Computed values

CrMo2Si in Ama2, #40 / PBEsol / bulk modulus 264 GPa
divanadium pentasulfide in P2_1/m, #11 / r²SCAN+D3(BJ) / lowest optical phonon at the zone centre (negative if imaginary) 75.76 cm⁻¹
CsMg4PAs2 in P4/mmm, #123 / r2SCAN / static dielectric constant 12
NbRuCo2 in P4/mmm, on the lattice of VRuCo2 / r2SCAN / density of states within about 0.2 eV of the Fermi level 0.807 states/eV per atom / mean Fermi velocity 3.930 10⁵ m/s / largest spin moment on one atom 0.000 μB
LuAl2N3 in Imm2, #44 / r2SCAN / volume 12 Å³/atom
NaLaGeO4 in P4/nmm / r2SCAN / density 5.586 g/cm³ / mean distance to the nearest neighbour 2.062 Å / lattice constant a 3.585 Å / mean distance from the Ge site to its 5 nearest neighbours 1.855 Å
scheelite calcium tungsten oxide, +2.25% shear strain between [110] and [001] / optB86b-vdW / calculated smallest direct gap 4.274 eV
La3Au3BiSbPH3 in R3 / HSE06 / volume 20 Å³/atom